DFT results

monoclinic MgPt3Si (No. 8) / r²SCAN / average net Bader charge per Mg atom 1.65 e / average net Bader charge per Pt atom -1.12 e / average net Bader charge per Si atom 1.70 e
monoclinic Ca2GaGeAs (No. 11) / r2SCAN+rVV10 / average net Bader charge per Ca atom 1.42 e / average net Bader charge per Ga atom 0.03 e / average net Bader charge per Ge atom -1.27 e / average net Bader charge per As atom -1.60 e
hexagonal HfPdAl (No. 189) / r²SCAN / average net Bader charge per Hf atom 1.64 e / average net Bader charge per Pd atom -2.75 e / average net Bader charge per Al atom 1.11 e
triclinic Mn2TaSe4 (No. 2) / r²SCAN / average net Bader charge per Mn atom 1.16 e / average net Bader charge per Ta atom 1.68 e / average net Bader charge per Se atom -1.00 e
Sc3Pd3Al2 (P63/mcm) / r²SCAN / average net Bader charge per Sc atom 1.41 e / average net Bader charge per Pd atom -2.17 e / average net Bader charge per Al atom 1.13 e
tetragonal HfTi2Mo (No. 123) / r²SCAN / average net Bader charge per Hf atom -0.10 e / average net Bader charge per Ti atom 0.80 e / average net Bader charge per Mo atom -1.50 e
rhombohedral RbNa2YCl6 (No. 146) / r2SCAN+rVV10 / average net Bader charge per Rb atom 0.87 e / average net Bader charge per Na atom 0.88 e / average net Bader charge per Y atom 2.19 e / average net Bader charge per Cl atom -0.81 e
trigonal TaNb2Te4Se2 (No. 156) / r2SCAN+rVV10 / average net Bader charge per Ta atom 1.68 e / average net Bader charge per Nb atom 1.18 e / average net Bader charge per Te atom -0.58 e / average net Bader charge per Se atom -0.86 e
monoclinic Na(C2H5O2N)(NO3) (No. 9) / r²SCAN / average net Bader charge per Na atom 0.91 e / average net Bader charge per C atom 1.02 e / average net Bader charge per O atom -0.88 e / average net Bader charge per N atom -0.15 e / average net Bader charge per H atom 0.35 e
Zn2Ga5Al2 (P-1) / r²SCAN / average net Bader charge per Zn atom -0.12 e / average net Bader charge per Ga atom -0.25 e / average net Bader charge per Al atom 0.74 e
orthorhombic CaMgPtSn (No. 36) / r²SCAN / average net Bader charge per Ca atom 1.38 e / average net Bader charge per Mg atom 1.49 e / average net Bader charge per Pt atom -2.22 e / average net Bader charge per Sn atom -0.64 e
triclinic BaCu(SO4)2 (No. 2) / r2SCAN+U / average net Bader charge per Ba atom 1.72 e / average net Bader charge per Cu atom 1.41 e / average net Bader charge per S atom 4.06 e / average net Bader charge per O atom -1.41 e